Computed values

The neutral Si<sub>C</sub> defect in Ge<sub>4</sub>SiC (P3m1, No. 156) (24-atom supercell) was studied in PBE, where its near-Fermi-level density of states (DOS, window half-width ≈ 0.4 eV) equals 0.113 states/eV per atom. Ce substituting for Y in YRu2Si2 (I4/mmm) (1 in 5) was studied in r²SCAN, where its near-Fermi-level density of states (DOS, window half-width ≈ 0.4 eV) equals 0.648 states/eV per atom. The neutral S<sub>Mo</sub> defect in ZrMoS<sub>4</sub> (Pmma, No. 51) (24-atom supercell) was studied in PBE+D3(BJ), where its near-Fermi-level density of states (DOS, window half-width ≈ 0.4 eV) equals 0.481 states/eV per atom. The neutral V<sub>Hf</sub> defect (5-fold site) in Hf<sub>4</sub>CN<sub>2</sub> (I-4m2, No. 119) (35-atom supercell) was studied in rev-vdW-DF2, where its near-Fermi-level density of states (DOS, window half-width ≈ 0.4 eV) equals 0.441 states/eV per atom.